{"formula": "Sr5N2Se2", "sg": "C2/m", "xc": "LDA", "electron effective mass [m_e]": 0.23}
{"formula": "Y2PdAu3Ga4", "sg": "P-4m2", "case": "V_Au^{×} center (5-fold site), supercell of 30 atoms", "xc": "r2SCAN+SOC", "density of states within about 0.4 eV of the Fermi level [states/eV per atom]": 0.460}
{"formula": "Mg3YCu3", "sg": "P63/m", "case": "(0001) surface, 8.7 Å thick", "xc": "HISS", "work function [eV]": 3.64}
{"formula": "ScAgSe2", "sg": "P212121", "xc": "r2SCAN-L", "remark": "doubtful: it includes the strain energy of another functional's geometry", "formation energy [eV/atom]": -1.20}
{"formula": "Zr5CSb3", "sg": "P63/mcm", "xc": "LDA", "density of states within about 0.4 eV of the Fermi level [states/eV per atom]": 0.551}
{"formula": "Cu2HgSnTe4", "sg": "I-42m", "case": "Pd_Hg center, sublattice concentration 1/4", "xc": "PBEsol+DMFT", "largest lasting moment of a d shell in the paramagnet [μB]": 0.022, "largest instantaneous moment of a d shell [μB]": 0.492}
{"formula": "Ag2HfCl6", "sg": "P-31m", "xc": "SevenNet-l3i5+D3(BJ) (machine-learned potential)", "remark": "without LO-TO splitting", "highest zone-center phonon [cm-1]": 310}
{"formula": "BaAu5", "sg": "P6/mmm", "case": "(10-10) surface, 16.0 Å thick", "xc": "HISS", "calculated band gap [eV]": 0.00, "measured": "bulk BaAu5 (P6/mmm): band gap 0 eV (a metal, no gap)"}
{"formula": "AgAu3Sn", "sg": "C2/c", "case": "(110) surface, 9.1 Å thick", "xc": "PBEsol", "surface energy [J/m2]": 0.80}
{"formula": "Hf3ZrSb2As2", "sg": "P3m1", "xc": "HSE06", "density of states within about 0.4 eV of the Fermi level [states/eV per atom]": 0.230}
{"formula": "Zr2TiSe6", "sg": "P-31m", "case": "2D sheet, 2L", "xc": "r2SCAN", "electron affinity [eV]": 5.34}
{"formula": "Hf3ZrS4Se4", "sg": "P2/m", "case": "V_Hf^{×} center (site 2 of 3), supercell of 24 atoms", "xc": "r2SCAN+D3(BJ)", "calculated widest gap near the Fermi level [eV]": 1.022, "calculated gap between filled and empty levels [eV]": 1.022}